Calculated properties

| formula | symmetry | system | method | remark | result |
|---|---|---|---|---|---|
| cleavage of the Si-N bond in Si(OH)3-NHSiH3 (a Si3N4 model cluster) by aqueous F⁻ | - | microsolvated by 4 extra waters, 1 mol/L etchant, associative route | LC-ωPBE-D3(BJ)/SMD//B3LYP-D4 | this method missed its lab check; the change with temperature is unreliable; ωB97M-V's Si-N barriers are far below those from measured etch rates | log10 of the Eyring rate constant per bond (s⁻¹) at 80 °C and 1 M etchant 1.9 |
| amorphous 5:1:3 indium-gallium-zinc oxide | - | In atom (with a share of the trapped electrons; neighbours O at 2.17, 2.20, 2.25 and 2.36 Å; nearest metal Ga at 2.66 Å; 4.73 Å from the defect) at an O vacancy holding one H (charge -1; as H on metal; the missing O was bonded to 1 In, 1 Ga and 1 Zn; nearest metals Zn at 1.5 Å, In at 2.1 Å, Ga at 2.5 Å, Zn at 3.3 Å and Zn at 3.4 Å) | DFT-r2SCAN | not checked against measurements; a learned potential made the glass; it may ionize in a larger cell; metals trap two of the electrons, and in HSE06 such forms are almost never as stable as charge +1; without the cell's charged background, about 0.2 eV higher per unit of positive charge; with the core hole its sign may differ | In 1s binding energy shift without final-state effects, relative to the In average in the defect-free film 0.18 eV; initial-state contribution to the In 1s binding energy shift, referenced to the same atom with no defect present 0.32 eV |
| monoclinic HfO2 | P21/c | In on Hf's site next to interstitial H, charge -1, spin 1/2, about C1 symmetry, nucleus: Hf with 7 O at 2.07 to 2.25 Å, 3.2 Å from the atom with the most spin | DFT-HSE06 | this charge is never the stable one | Voronoi spin population of the atom 0.160 electrons; site-projected net spin of s character (PAW sphere) 0.001 electrons; local p-channel spin population (PAW-sphere projection) 0.003 electrons; d contribution to the site's PAW-sphere spin magnetisation 0.132 electrons |
| surface reaction CH3C(O)2CHC(CH)O* + O* ⟶ CH3C(O)2CHC(C)O* + OH* on the Ir(100) slab | - | - | r2SCAN+rVV10//rev-vdW-DF2 | the same calculation in rev-vdW-DF2 missed its lab check | transition-state energy relative to the separately adsorbed reactants 1.05 eV |
| amorphous Ga-Zn oxide (Ga:Zn = 1:1) | - | O atom (bonded to 1 Ga and 2 Zn; 3.32 Å from the defect) at interstitial H (charge -1; as a hydroxyl; nearest metals Zn at 2.2 Å, Zn at 2.3 Å, Zn at 2.4 Å, Zn at 2.5 Å and Zn at 2.8 Å) | DFT-r2SCAN | not checked against measurements; a learned potential made the glass; metals trap two of the electrons; includes a lasting rearrangement of the glass; without the cell's charged background, about 0.2 eV higher per unit of positive charge; with the core hole its sign may differ | O 1s binding energy shift without final-state effects, relative to the O average in the defect-free film -0.37 eV; initial-state contribution to the O 1s binding energy shift, referenced to the same atom with no defect present 0.01 eV |
| the reaction Ru(dmbd)(CO)3* + O* → Ru(CH3C(CH2)C(CH2)CH2)(CO)3* + OH* on Ru(10-15) | - | dmbd: 2,3-dimethylbutadiene | rev-vdW-DF2 | this method puts whole depositions too far uphill | surface reaction energy ΔE, each adsorbate in its own cell 0.17 eV |
| alpha-Al2O3 | R-3c | La_Al-Va_O, M_tot = 0 μ_B at q = +2, M_tot = 1 μ_B at q = +1, metastable state at q = +2 | DFT-HSE06 | such values missed their lab check | lattice relaxation energy in charge state +2, starting from the relaxed structure of charge state +1 1.44 eV; Huang–Rhys factor S for relaxation in charge state +2 from the geometry of charge state +1 30; effective vibrational energy ħΩ of the charge +2 state along the +2/+1 configuration coordinate 40 meV; lattice relaxation energy in charge state +1, starting from the relaxed structure of charge state +2 1.45 eV; Huang–Rhys factor S for relaxation in charge state +1 from the geometry of charge state +2 29; effective vibrational energy ħΩ of the charge +1 state along the +2/+1 configuration coordinate 41 meV |
| perovskite BaTiO3 with 1 Bi_Ba and 1 Na_Ba substitutions in 8 formula units | - | clamped single-domain crystal at 0 K, lowest-energy atomic arrangement found, optimized at zero stress, space group Cm, referred to pseudocubic axes a ≤ b ≤ c | DFT-PBEsol | the same calculation in r2SCAN+rVV10 missed its lab check; functionals give different space groups; seems to include a switch that may be irreversible; the cell is polar, so this may be a frozen ferroelectric's response | b-axis large-signal dielectric constant κ for a ±1 MV/cm field swing 143; P_ind along b (E = 1 MV/cm, stiffer sense) 9.93 μC/cm²; energy storage density at 1 MV/cm along b, in the stiffer direction 3.98 J/cm³; induced polarization ΔP at E = 1 MV/cm in the more polarizable sense of b 15.22 μC/cm²; charged energy density for a b-axis field of 1 MV/cm with the dielectrically softer polarity 4.25 J/cm³ |
| F-Si(100) surface (2×1, 1 F on each dimer atom) | - | etch step (*Si)2SiF2 + Br2(g) → (*Si)SiBrF2 + *SiBr (Br2 breaking the Si-Si back bond; once the site has reacted with 1 F2), supercell cross-section 1.18 nm² | r2SCAN+rVV10 | - | change in zero-point energy from the adsorbed reactant to the transition state -0.01 eV; ZPE correction to the transition-state energy relative to the separated reactants 0.00 eV; ZPE correction to the reactant adsorption energy 0.01 eV; change in zero-point energy from the separated reactants to the product 0.03 eV |
| hydroxylated rutile SnO2(110) with 4.7 terminal OH and 4.7 μ-OH per nm² | - | reaction O-H* + O-GaEt2* → (O)2GaEt* + C2H6 (later ligand exchange; following O-H* + GaEt3 → O-GaEt2* + C2H6; the grafted Ga is bonded to one O and one OH of the surface), periodic surface cell, 1.29 nm² | rev-vdW-DF2//r2SCAN+rVV10 | r2SCAN+rVV10 missed its lab check on barriers; a lower path may exist; other bonds change too; sensitive to the slab's thickness | activation energy barrier (Ea) 1.18 eV; Ea,rev (from adsorbed products) 0.71 eV |
| α-cristobalite SiO2(101) with 4.9 NH2 per nm² | - | etch step (*O)3SiF + HF(g) + HF(g) → (*O)2SiF2 + *OH + HF(g) (HF breaking the Si-O back bond, with a second HF as the proton's relay), 1.63 nm² cell | transition-state theory on rev-vdW-DF2//r2SCAN+rVV10 | r2SCAN+rVV10 missed its lab check on barriers; the products lie above the transition state; the surface is metastable, as it has a lower form | log10 k (k in s⁻¹, reaction from the adsorbed state, 25 °C) -10.5; log10 k (k in s⁻¹, reaction from the adsorbed state, 250 °C) -0.9; log10 k (k in s⁻¹, reaction from the adsorbed state, 600 °C) 4.1 |
| CH3CH(CH3)OH* → CH3C(CH3)OH* + H* on Mo(110) already carrying 1.8 × 10¹⁴ CH2CHCHCH2/cm² | - | cell cross-section 1.12 nm^2 | optB88-vdW//rev-vdW-DF2 | the same calculation in rev-vdW-DF2 missed its lab check on clean surfaces' barriers; the layer has a lower arrangement that the search missed | activation energy from the adsorbed reactant 0.97 eV; transition-state destabilization relative to the clean surface, both energies referenced to the gas (positive = less stable) 0.22 eV |